| Crystal | Symmetry | System | Method | Remark | Calculated minimum direct energy gap [eV] |
|---|---|---|---|---|---|
| bismuth(III) phosphate (BiPO4) | Cmcm | under an applied pressure of 2 GPa | HSE06 | - | 5.495 |
| RuGa2 | Fddd | under biaxial strain of -2% in the (100) plane | SCAN | - | 1.292 |
| K2PdH6 | Fm-3m | - | WC | - | 3.539 |
| CdMg3S2Te2 | Pm | +1.5% biaxial strain in the (001) plane | LMBJ | - | 2.220 |
| Li2SnO3 | Cmmm | +2.4% uniaxial strain along [100], other dimensions held | r2SCAN | - | 3.119 |
| Ga3AlP2As2 | Pmm2 | at 1 GPa | LDA | - | 1.263 |
| Sr2AsBr | R-3m | - | PBE0 | - | 2.711 |
| tetragonal KN3 | I4/mcm | -1% uniaxial strain along [100] | LDA | - | 3.954 |
| Ge2As2Te5 | P-3m1 | -2.25% strain applied along the [11-20] axis | HSE06 | doubtful | 0.556 |
| MgCd2Se3 | P-3m1 | - | revM11 | - | 5.967 |
| CsAgMgTe2 | I-4m2 | +1.5% strain applied along the [100] axis | HSE06 | - | 2.430 |
| LaGeN2F | Cmcm | - | GW (G0W0 from r2SCAN) | - | 2.870 |
| Sr2ZnPAs | Cmc2_1 | - | HSE06 | - | 1.232 |
| ordered In0.5Ga0.5P0.5Sb0.5 | Pmm2 | under biaxial strain of +1% in the (100) plane | HSE12 | - | 0.415 |
| LiLa2AuO2Se2 | P-4m2 | under biaxial strain of +1.6% in the (001) plane | HSE06 | - | 2.116 |
| CaSF | C2/m | lattice fixed to that of BaSF | HSE06 | - | 2.715 |